DFT results

With Quantum ESPRESSO (PBE, charged gate), we obtain for H|Si4Ge2|CH3 with 15.5×10¹² electrons per cm² a band gap change due to the Stark effect of -208 meV.
With r2SCAN+rVV10, we obtain for InBeF₃ [Pbcm] a cell volume per atom of 13.9 Å3/atom.